CHCOH* on Al/Cu-terminated η2-CuAl(001), Miller indices in the b < c < a setting; RPBE//rev-vdW-DF2 (remark: the same calculation in rev-vdW-DF2 missed its lab check on binding energies); harmonic free energy of adsorption at 10 Pa (200 °C): -0.72 eV; harmonic free energy of adsorption at 10 Pa (300 °C): -0.45 eV; harmonic free energy of adsorption at 10 Pa (400 °C): -0.18 eV